Computed values

When rhombohedral Al2CO (R-3m, #166) ((11-20) biaxial strain, ε = +3%) is calculated with DFT-r2SCAN, the softest optical mode frequency at q = 0 (negative if unstable) is 133.6 cm-1. When trigonal Zn4SSe3 (P3m1, #156) (3 GPa) is calculated with DFT-HSE06, the softest optical mode frequency at q = 0 (negative if unstable) is 43.13 cm-1. When trigonal Ti2TaNb3 (P3m1, #156) is calculated with DFT-PBEsol, the softest optical mode frequency at q = 0 (negative if unstable) is 51.98 cm-1, the phonon-limited basal-plane resistivity at room temperature is 71.96 uOhm cm, the e-ph resistivity at room temperature (I ∥ c) is 42.31 uOhm cm, the λ is 1.346 and the electron mean free path at room temperature is 1.604 nm. We ran PET-OMAD-S (machine-learned potential) on orthorhombic Ga4BSb5 (Imm2, #44) and found that its softest optical mode frequency at q = 0 (negative if unstable) is 43.72 cm-1, its lattice thermal conductivity (κxx + κyy + κzz)/3 at room temperature is 15.82 W/mK and its directionally averaged lattice thermal conductivity at room temperature without isotope scattering is 16.07 W/mK. We ran DFT-HSE06 on Mg3SnS4 (P4/mmm) and found that its softest optical mode frequency at q = 0 (negative if unstable) is 69.01 cm-1. We ran DFT-PBEsol on monoclinic HgBeZn2S2Se2 (P2, #3) ([001], [010] shear strain component = +4.5%) and found that its softest optical mode frequency at q = 0 (negative if unstable) is 47.06 cm-1. When monoclinic SnSi2Ge2 (Cm, #8) is calculated with DFT-HSE06, the softest optical mode frequency at q = 0 (negative if unstable) is 63.41 cm-1. We ran DFT-r2SCAN on orthorhombic CaO3 (Aea2, #41) and found that its softest optical mode frequency at q = 0 (negative if unstable) is 91.90 cm-1, its orientationally averaged electronic relative permittivity εr,∞ is 3.008 and its mean long-wavelength refractive index is 1.734. We ran DFT-r2SCAN on trigonal SrIr2P2 (P3221, #154) and found that its softest optical mode frequency at q = 0 (negative if unstable) is 97.83 cm-1. We ran DFT-PBEsol on tetragonal AgCuMgSnTe4 (I-4, #82) (-1% uniaxial strain parallel to [001]) and found that its softest optical mode frequency at q = 0 (negative if unstable) is 33.18 cm-1. When trigonal Ru3As2 (P-3m1, #164) is calculated with MACE-MPA-0 (machine-learned potential), the softest optical mode frequency at q = 0 (negative if unstable) is 118.2 cm-1. We ran HSE12 on orthorhombic Rb4Li2BiSb (Amm2, #38) (+3% [001] uniaxial strain, lateral dimensions fixed) and found that its softest optical mode frequency at q = 0 (negative if unstable) is 40.60 cm-1.